| crystal | system | theory | remark | result |
|---|---|---|---|---|
| freestanding Hf₀.₅Zr₀.₅O₂ membrane with (001) faces and 8 cation layers, derived from the monoclinic P21/c polymorph | alternating Hf and Zr planes, bare surfaces | r²SCAN+rVV10 | not checked against measurements | spacing between cation layers 1 and 2 (counted from the face with the higher vacuum level) 2.641 Å; spacing between cation layers 2 and 3 (counted from the face with the higher vacuum level) 2.628 Å; spacing between cation layers 3 and 4 (counted from the face with the higher vacuum level) 2.618 Å; spacing between cation layers 4 and 5 (counted from the face with the higher vacuum level) 2.615 Å; spacing between cation layers 5 and 6 (counted from the face with the higher vacuum level) 2.620 Å; spacing between cation layers 6 and 7 (counted from the face with the higher vacuum level) 2.631 Å |
| freestanding ZrO₂ membrane with (1̄11) faces and 8 cation layers, derived from the monoclinic P21/c polymorph | 4 × (O → 2 F) per face per cell, cell area 44 Å² | r²SCAN+rVV10 | not checked against measurements | spacing between cation layers 1 and 2 (counted from the surface, mean of both faces) 3.315 Å; spacing between cation layers 2 and 3 (counted from the surface, mean of both faces) 3.164 Å; spacing between cation layers 3 and 4 (counted from the surface, mean of both faces) 3.167 Å; spacing between cation layers 4 and 5 (counted from the surface, mean of both faces) 3.163 Å |
| free-standing (112) slab of tetragonal (P42/nmc) HfO₂ with 8 cation layers | Miller indices referred to a 3.6 × 3.6 × 5.2 Å cell, under +3% biaxial strain, clean surfaces | r²SCAN+rVV10 | not checked against measurements; the film left that phase as it relaxed, and what it became depends on the search | spacing between cation layers 1 and 2 (counted from the surface, mean of both faces) 2.355 Å; spacing between cation layers 2 and 3 (counted from the surface, mean of both faces) 1.360 Å; spacing between cation layers 3 and 4 (counted from the surface, mean of both faces) 2.366 Å; spacing between cation layers 4 and 5 (counted from the surface, mean of both faces) 1.380 Å |